Q: What does r²SCAN+rVV10 give for trigonal ordered GaSe0.5S0.5 in P-3m1, no. 164?
A: The mass density is 4.51 g/cc, the E_compound − E_competing phases is 11 meV atom⁻¹ and the cohesive energy is 3.67 eV/atom.

Q: What does r²SCAN+rVV10 give for monoclinic Li2P2S6 in C2/m, no. 12?
A: The mass density is 2.18 g/cc, the E_compound − E_competing phases is 16 meV atom⁻¹ and the cohesive energy is 3.56 eV/atom.

Task: estimate the DFT-r2SCAN result for orthorhombic V4C3 in Cmmm, no. 65.
Answer: mass density 5.76 g/cc, E_compound − E_competing phases 62 meV atom⁻¹, cohesive energy 6.50 eV/atom and DOS(E_F) 0.61 per eV per atom

Task: estimate the r²SCAN+rVV10 result for NaInCl3 in P-31m.
Answer: mass density 2.64 g/cc, E_compound − E_competing phases 40 meV atom⁻¹ and cohesive energy 3.14 eV/atom

Q: What does r²SCAN+rVV10 give for Zr5Sn3 in P63/mcm?
A: The mass density is 7.47 g/cc, the E_compound − E_competing phases is -30 meV atom⁻¹, the cohesive energy is 5.71 eV/atom and the DOS(E_F) is 0.48 per eV per atom.

Q: What does r²SCAN+U+rVV10 give for monoclinic Mn3NaBr8 in C2/m, no. 12?
A: The mass density is 4.24 g/cc, the E_compound − E_competing phases is 41 meV atom⁻¹ and the DOS(E_F) is 0.48 per eV per atom.

Q: What does DFT-r2SCAN give for orthorhombic GdB in Cmcm, no. 63?
A: The mass density is 7.30 g/cc, the E_compound − E_competing phases is 11 meV atom⁻¹, the cohesive energy is 5.53 eV/atom and the DOS(E_F) is 0.44 per eV per atom.

Task: estimate the DFT-r2SCAN result for monoclinic Al2Ag2TeS3 in C2, no. 5.
Answer: mass density 4.40 g/cc, E_compound − E_competing phases 50 meV atom⁻¹ and cohesive energy 3.77 eV/atom

Q: What does DFT-r2SCAN give for hexagonal Pd2Ge?
A: The mass density is 10.50 g/cc, the E_compound − E_competing phases is -65 meV atom⁻¹, the cohesive energy is 4.55 eV/atom and the DOS(E_F) is 0.21 per eV per atom.
As measured, it has a density of 10.69 g/cm³ (Fe2P type, X-ray density).

Task: estimate the r²SCAN+rVV10 result for tetragonal OsGd2 in I4/mmm, no. 139.
Answer: mass density 10.92 g/cc, E_compound − E_competing phases 45 meV atom⁻¹, cohesive energy 5.86 eV/atom and DOS(E_F) 0.43 per eV per atom

Task: estimate the DFT-r2SCAN result for triclinic Nb4ZnLi3O12 in P1, no. 1.
Answer: mass density 5.02 g/cc, E_compound − E_competing phases 42 meV atom⁻¹, cohesive energy 5.95 eV/atom and DOS(E_F) 0.27 per eV per atom

Q: What does r²SCAN+rVV10 give for orthorhombic BeHg2Te3 in Cmc21, no. 36?
A: The mass density is 7.34 g/cc, the E_compound − E_competing phases is 13 meV atom⁻¹ and the cohesive energy is 2.38 eV/atom.

Task: estimate the DFT-r2SCAN result for hexagonal BaGaBO3F2 in P-62c, no. 190.
Answer: mass density 5.08 g/cc, E_compound − E_competing phases -17 meV atom⁻¹ and cohesive energy 5.73 eV/atom

Task: estimate the DFT-r2SCAN result for orthorhombic Au7RbCs2 in Cmmm, no. 65.
Answer: mass density 10.13 g/cc, E_compound − E_competing phases -4 meV atom⁻¹, cohesive energy 2.90 eV/atom and DOS(E_F) 0.24 per eV per atom

Q: What does r²SCAN+U give for Li2Mn3(BO3)3 in P1?
A: The mass density is 3.39 g/cc and the E_compound − E_competing phases is 57 meV atom⁻¹.

Task: estimate the DFT-r2SCAN result for Ba3AlP3 in Cmce.
Answer: mass density 4.11 g/cc, E_compound − E_competing phases -38 meV atom⁻¹ and cohesive energy 4.08 eV/atom